Compound  Case  Theory  Remark  Result
clean (100) surface of TiN  reaction [C2H5S]* + Ru(EtCp)2 → EtCp* + [C2H5S]Ru(EtCp) (Ru(EtCp)2 = bis(ethylcyclopentadienyl)ruthenium) at a full inhibitor layer of diethyl sulfide (bound by Et2S → C2H5S* + C2H5*; 2.2 per nm²), 1.78 nm² supercell, gas pressure 10 Pa  transition-state theory on rev-vdW-DF2//r2SCAN+rVV10  not checked against measurements; the separated products may be too high; with estimated vibrations  −kB d ln k_des/d(1/T) of the gaseous product at 250 °C 1.76 eV; base-10 logarithm of the product desorption rate constant in s⁻¹ at 250 °C 0.4
amorphous HfO2 surface with an OH density of 6.7 nm⁻²  reaction O-[C4H12NSi]* + Hf(NEtMe)4 → O-Hf(NEtMe)3* + [C4H12NSi]NEtMe (Hf(NEtMe)4 = tetrakis(ethylmethylamido)hafnium) at a full inhibitor layer of bis(dimethylamino)dimethylsilane (bound by SiMe2(NMe2)2 + H* → SiC4H12N* + C2H7N; 1.7 per nm²), surface cell area 1.19 nm²  r2SCAN+rVV10  not checked against measurements; a higher saddle may lie on the way; from a constrained structure, not a true saddle; one patch of a glass that a learned potential made; other bonds change too; the true top may be higher  ETS − E(separated reactants) 0.89 eV
amorphous SiO2 surface with an OH density of 4.1 nm⁻²  reaction [C2H3O2]* + RuCpEt(CO)2 → [C2H3O2]Ru(C5H5)Et(CO)* + CO (RuCpEt(CO)2 = dicarbonyl(cyclopentadienyl)(ethyl)ruthenium) at a full inhibitor layer of acetic acid (bound by AcOH + OH* → C2H3O2* + H2O; 3.4 per nm²), surface cell area 1.45 nm²  r2SCAN+rVV10  not checked against measurements; one patch of a glass that a learned potential made; the slab has a lower form  ΔEr for forming the adsorbed products from the non-interacting reactants 1.07 eV; reaction energy to the fully separated products, referenced to the separated reactants 1.28 eV
clean (111) facet of Cu  reaction RuO4 → RuO3* + O* at a full inhibitor layer of isopropanol (bound by iPrOH → C3H7O* + ½ H2; 3.4 per nm²), less one molecule per cell,, 1.48 nm² supercell, gas pressure 10 Pa  transition-state theory on r2SCAN+rVV10  not checked against measurements; the product can fall back, so it assumes a further step that takes 1 s; with estimated vibrations  log10 of the net rate per site in s⁻¹ at 150 °C, ignoring competing reactions -4.2; log10 of the net rate per site in s⁻¹ at 250 °C, ignoring competing reactions -3.2; log10 of the net rate per site in s⁻¹ at 350 °C, ignoring competing reactions -2.6
clean (0001) facet of Ru  bis(ethylcyclopentadienyl)ruthenium adsorbed on a full inhibitor layer of CF3C2H4SH (bound by CF3C2H4SH → C3H4SF3* + ½ H2; 5.7 per nm²), surface cell area 1.57 nm²  transition-state theory on optB88-vdW//r2SCAN+rVV10  not checked against measurements; with estimated vibrations  log10 of the first-order rate constant for molecular desorption in s⁻¹ at 150 °C 10.7; log10 of the first-order rate constant for molecular desorption in s⁻¹ at 250 °C 12.2; log10 of the first-order rate constant for molecular desorption in s⁻¹ at 350 °C 13.1
clean (110) facet of W  bis(diethylamino)silane adsorbed on a full inhibitor layer of butanethiol (bound by BuSH → C4H9S* + ½ H2; 6.1 per nm²), less one molecule per cell,, surface cell area 1.48 nm²  r2SCAN+rVV10  not checked against measurements; the reference layer relaxed to a lower form  non-dissociative adsorption energy (negative if bound) -0.60 eV